With PBEsol, we obtain for SrBi2O6 (space group P-31m) an onset of strong absorption (10 per μm) of 2.537 eV, a reflectance at 589 nm of 18.93 %, a refractive index at 589 nm of 2.527, an extinction coefficient at 589 nm of 0.168, a refractive index at 193 nm of 2.390 and an extinction coefficient at 193 nm of 0.748.
Calculations on Ba2Lu2CuAgS6 (space group Amm2) with PBEsol yield an onset of strong absorption (10 per μm) of 2.989 eV, a reflectance at 589 nm of 25.86 %, a refractive index at 589 nm of 3.066, an extinction coefficient at 589 nm of 0.088, a refractive index at 193 nm of 2.127 and an extinction coefficient at 193 nm of 1.717.
Calculations on ordered ZnSe0.125Te0.875 (space group Pmm2) with PBEsol yield an onset of strong absorption (10 per μm) of 2.379 eV, a reflectance at 589 nm of 31.58 %, a refractive index at 589 nm of 3.546 and a refractive index at 193 nm of 1.399.
Calculations on LaCuSO (space group R3m) with GW (G0W0@r2SCAN) yield an onset of strong absorption (10 per μm) of 4.034 eV, a reflectance at 589 nm of 16.33 %, a refractive index at 589 nm of 2.356, an extinction coefficient at 589 nm of 0.000, a refractive index at 193 nm of 1.929 and an extinction coefficient at 193 nm of 1.120.
Calculations on ordered GeMgSe1.5Te0.5 (space group Cm) with B3LYP yield an onset of strong absorption (10 per μm) of 2.371 eV, a reflectance at 589 nm of 38.19 %, a refractive index at 589 nm of 4.233, an extinction coefficient at 589 nm of 0.098, a refractive index at 193 nm of 1.707 and an extinction coefficient at 193 nm of 2.082.
With mTASK, we obtain for ordered Cd0.2Hg0.2Zn0.6Se (space group Cm) an onset of strong absorption (10 per μm) of 3.333 eV, a reflectance at 589 nm of 19.65 %, a refractive index at 589 nm of 2.570, a refractive index at 193 nm of 2.620 and an extinction coefficient at 193 nm of 0.949.
With HSEsol, we obtain for ordered Ba1.75Sr0.25GeAs2 (space group P1) an onset of strong absorption (10 per μm) of 1.655 eV, a reflectance at 589 nm of 35.56 %, a refractive index at 589 nm of 3.693, an extinction coefficient at 589 nm of 0.948, a refractive index at 193 nm of 1.514 and an extinction coefficient at 193 nm of 1.982.
With r²SCAN, we obtain for B4As3P (space group P-43m) an onset of strong absorption (10 per μm) of 3.578 eV, a reflectance at 589 nm of 27.80 %, a refractive index at 589 nm of 3.231, an extinction coefficient at 589 nm of 0.014, a refractive index at 193 nm of 2.802 and an extinction coefficient at 193 nm of 3.770.
With HSE06, we obtain for CaMgSn2P4O16 (space group C2/m) an onset of strong absorption (10 per μm) of 6.656 eV, a reflectance at 589 nm of 5.959 %, a refractive index at 589 nm of 1.646, an extinction coefficient at 589 nm of 0.000, a refractive index at 193 nm of 1.936 and an extinction coefficient at 193 nm of 0.065.
Calculations on Bi2SiO5 (space group Cmc21) with PBEsol yield an onset of strong absorption (10 per μm) of 4.242 eV, a reflectance at 589 nm of 17.22 %, a refractive index at 589 nm of 2.419, an extinction coefficient at 589 nm of 0.000, a refractive index at 193 nm of 2.547 and an extinction coefficient at 193 nm of 1.464.
Calculations on Be8S7O (space group Imm2) with MVS yield an onset of strong absorption (10 per μm) of 5.845 eV, a reflectance at 589 nm of 14.64 %, a refractive index at 589 nm of 2.239, an extinction coefficient at 589 nm of 0.000, a refractive index at 193 nm of 3.350 and an extinction coefficient at 193 nm of 0.421.
Calculations on In5Sb3S3 (space group Pmm2) with sX-LDA yield an onset of strong absorption (10 per μm) of 1.848 eV, a reflectance at 589 nm of 32.23 %, a refractive index at 589 nm of 3.459, an extinction coefficient at 589 nm of 0.729, a refractive index at 193 nm of 1.064 and an extinction coefficient at 193 nm of 1.910.
With r²SCAN, we obtain for ordered Ga0.75Al0.125In0.125As0.75Sb0.25 (space group Pm) an onset of strong absorption (10 per μm) of 2.007 eV, a reflectance at 589 nm of 39.48 %, a refractive index at 589 nm of 4.278, an extinction coefficient at 589 nm of 0.645, a refractive index at 193 nm of 1.154 and an extinction coefficient at 193 nm of 2.593.
Calculations on BaSi4O9 (space group P-6c2) with mBJ yield an onset of strong absorption (10 per μm) of 8.768 eV, a reflectance at 589 nm of 4.904 %, a refractive index at 589 nm of 1.569, an extinction coefficient at 589 nm of 0.000, a refractive index at 193 nm of 1.689 and an extinction coefficient at 193 nm of 0.000.
Calculations on delafossite LaCuO2 with PBEsol yield an onset of strong absorption (10 per μm) of 2.829 eV, a reflectance at 589 nm of 18.78 %, a refractive index at 589 nm of 2.530, an extinction coefficient at 589 nm of 0.000, a refractive index at 193 nm of 2.002 and an extinction coefficient at 193 nm of 0.876.
With TASK, we obtain for Ag2CdSnTe3Se (space group Cm) an onset of strong absorption (10 per μm) of 1.682 eV, a reflectance at 589 nm of 24.37 %, a refractive index at 589 nm of 2.691, an extinction coefficient at 589 nm of 0.780, a refractive index at 193 nm of 1.851 and an extinction coefficient at 193 nm of 1.801.
Calculations on scandium orthoniobate (ScNbO4) (space group I4_1/a) with PBEsol yield an onset of strong absorption (10 per μm) of 3.760 eV, a reflectance at 589 nm of 19.79 %, a refractive index at 589 nm of 2.603, an extinction coefficient at 589 nm of 0.000, a refractive index at 193 nm of 2.741 and an extinction coefficient at 193 nm of 1.658.
With r²SCAN, we obtain for Mg2CuF8 (space group C2/m) an onset of strong absorption (10 per μm) of 1.211 eV, a reflectance at 589 nm of 17.53 %, a refractive index at 589 nm of 1.642, an extinction coefficient at 589 nm of 0.992, a refractive index at 193 nm of 1.099 and an extinction coefficient at 193 nm of 0.001.
With r2SCAN50, we obtain for BaGeN2 (space group I-42d) an onset of strong absorption (10 per μm) of 7.085 eV, a reflectance at 589 nm of 12.50 %, a refractive index at 589 nm of 2.094, an extinction coefficient at 589 nm of 0.000, a refractive index at 193 nm of 2.570 and an extinction coefficient at 193 nm of 0.000.
With r²SCAN, we obtain for zirconium(IV) molybdate (ZrMo2O8) (space group C2/c) an onset of strong absorption (10 per μm) of 3.705 eV, a reflectance at 589 nm of 17.29 %, a refractive index at 589 nm of 2.424, an extinction coefficient at 589 nm of 0.000 and a refractive index at 193 nm of 2.038.
Calculations on RhPSe (space group P2_13) with PBEsol yield an onset of strong absorption (10 per μm) of 1.677 eV, a reflectance at 589 nm of 52.20 %, a refractive index at 589 nm of 5.411, an extinction coefficient at 589 nm of 2.045, a refractive index at 193 nm of 1.212 and an extinction coefficient at 193 nm of 2.012.
With r2SCAN0, we obtain for Al3GaC3 (space group Pm) an onset of strong absorption (10 per μm) of 4.930 eV, a reflectance at 589 nm of 20.21 %, a refractive index at 589 nm of 2.634, an extinction coefficient at 589 nm of 0.000, a refractive index at 193 nm of 3.927 and an extinction coefficient at 193 nm of 1.798.
With HLE17, we obtain for Co3RhAs4S4 (space group R3) an onset of strong absorption (10 per μm) of 1.298 eV, a reflectance at 589 nm of 53.20 %, a refractive index at 589 nm of 4.506, an extinction coefficient at 589 nm of 2.863, a refractive index at 193 nm of 1.222 and an extinction coefficient at 193 nm of 1.964.
Calculations on Sb4SiSe7S (space group R3m) with PBEsol yield an onset of strong absorption (10 per μm) of 1.433 eV, a reflectance at 589 nm of 45.00 %, a refractive index at 589 nm of 4.816, an extinction coefficient at 589 nm of 1.097, a refractive index at 193 nm of 1.187 and an extinction coefficient at 193 nm of 1.895.
With AK13, we obtain for ordered Cu2ZnSn0.5Ge0.5Se4 (space group Amm2) an onset of strong absorption (10 per μm) of 1.240 eV, a reflectance at 589 nm of 24.53 %, a refractive index at 589 nm of 2.714, an extinction coefficient at 589 nm of 0.768, a refractive index at 193 nm of 2.294 and an extinction coefficient at 193 nm of 1.539.
Calculations on Si2PN (space group P2/m) with SCAN yield an onset of strong absorption (10 per μm) of 2.054 eV, a reflectance at 589 nm of 31.34 %, a refractive index at 589 nm of 3.462, an extinction coefficient at 589 nm of 0.510, a refractive index at 193 nm of 2.321 and an extinction coefficient at 193 nm of 1.957.
With TASK, we obtain for ordered Mg0.4Cd0.6S0.2Se0.8 (space group Cm) an onset of strong absorption (10 per μm) of 3.948 eV, a reflectance at 589 nm of 13.73 %, a refractive index at 589 nm of 2.178, an extinction coefficient at 589 nm of 0.000, a refractive index at 193 nm of 2.500 and an extinction coefficient at 193 nm of 0.986.
With PBEsol, we obtain for Ag2SiS3 (space group Cmc2_1) an onset of strong absorption (10 per μm) of 2.306 eV, a reflectance at 589 nm of 28.60 %, a refractive index at 589 nm of 3.277, an extinction coefficient at 589 nm of 0.256, a refractive index at 193 nm of 2.114 and an extinction coefficient at 193 nm of 1.711.
With r²SCAN, we obtain for a neutral vacancy on the Al sublattice in CuAlF6 (space group R-3) (32 atoms/cell) an onset of strong absorption (10 per μm) of 1.299 eV, a reflectance at 589 nm of 20.70 %, a refractive index at 589 nm of 2.159, an extinction coefficient at 589 nm of 0.955, a refractive index at 193 nm of 0.902 and an extinction coefficient at 193 nm of 0.033.
Calculations on BaN3Cl (space group P2_1/m) with mBEEF yield an onset of strong absorption (10 per μm) of 5.020 eV, a reflectance at 589 nm of 9.556 %, a refractive index at 589 nm of 1.895, an extinction coefficient at 589 nm of 0.000, a refractive index at 193 nm of 0.788 and an extinction coefficient at 193 nm of 1.163.
Calculations on ordered ZnS0.75Te0.125Se0.125 (space group Pm) with N12 yield an onset of strong absorption (10 per μm) of 3.414 eV, a reflectance at 589 nm of 21.19 %, a refractive index at 589 nm of 2.705, an extinction coefficient at 589 nm of 0.045, a refractive index at 193 nm of 2.182 and an extinction coefficient at 193 nm of 2.446.
Calculations on Ir3RhP8 (space group P1) with evGW0@r2SCAN yield an onset of strong absorption (10 per μm) of 2.202 eV, a reflectance at 589 nm of 41.60 %, a refractive index at 589 nm of 4.615, an extinction coefficient at 589 nm of 0.281, a refractive index at 193 nm of 2.244 and an extinction coefficient at 193 nm of 2.659.